First-principles data

hybrid DFT (HSE06) run on silicon-I, Os interstitial defect (Os_i), charge 0, spin 1, about Td symmetry, nucleus: Si with 4 Si at 2.35 to 2.36 Å, 8.17 Å from the atom with the most spin, mean of 12 alike finished: net spin within the atom's Voronoi cell = 0.003 electrons, site-projected net spin of p character (PAW sphere) = 0.001 electrons